a free-standing (110) film of 8 cation layers cut from monoclinic (P21/c) Hf0.5Zr0.5O2, Hf and Zr in alternate planes, with 1 NH3 taken up on each face per 38 Å² cell; r2SCAN+rVV10 (remark: not checked against measurements; sensitive to the arrangement of H); mean bond length in cation layer 1 (counted from the face with the higher vacuum level): 2.090 Å; mean bond length in cation layer 2 (counted from the face with the higher vacuum level): 2.131 Å; mean bond length in cation layer 3 (counted from the face with the higher vacuum level): 2.126 Å; mean bond length in cation layer 4 (counted from the face with the higher vacuum level): 2.132 Å; mean bond length in cation layer 5 (counted from the face with the higher vacuum level): 2.132 Å; mean bond length in cation layer 6 (counted from the face with the higher vacuum level): 2.127 Å
free-standing (111) slab of nonpolar orthorhombic (Pbcn) ZrO2 with 5 cation layers, HF adsorbed on both surfaces at 1 per 48 Å² each, indexed to lattice parameters 5.0, 5.6 and 5.2 Å; r2SCAN+rVV10 (remark: not checked against measurements; the Pbcn crystal isn't quite a minimum; it may have no barrier to the lower form; sensitive to the arrangement of H; only metastable); mean bond length in cation layer 1 (counted from the face with the higher vacuum level): 2.123 Å; mean bond length in cation layer 2 (counted from the face with the higher vacuum level): 2.127 Å; mean bond length in cation layer 3 (counted from the face with the higher vacuum level): 2.121 Å; mean bond length in cation layer 4 (counted from the face with the higher vacuum level): 2.105 Å; mean bond length in cation layer 5 (counted from the face with the higher vacuum level): 2.086 Å